formula & functional & remark & rate constant k(25 °C) per path for descent of the step by hopping [s⁻¹] & rate constant k(100 °C) per path for descent of the step by hopping [s⁻¹] & rate constant k(250 °C) per path for descent of the step by hopping [s⁻¹] & rate constant k(400 °C) per path for descent of the step by hopping [s⁻¹] \\
\hline
isolated Sn adatom on Pd(111) at an A step (square microfacet) & transition-state theory on RPBE with PBEsol's prefactor & the same calculation in r2SCAN+rVV10 missed its lab check on barriers; the slab's magnetism may be an artefact & 960 & 69000 & 8.9e+06 & 1.3e+08 \\